Simulation summary

Al$_{4}$P$_{3}$N (R3m, No. 160)
functional: DFT (r2SCAN)
lowest optical phonon at the zone centre (negative if imaginary): 89.02 cm⁻¹

ZnFr$_{2}$F$_{4}$ (I4/mmm, No. 139)
functional: hybrid DFT (HSE06)
lowest optical phonon at the zone centre (negative if imaginary): 45.68 cm⁻¹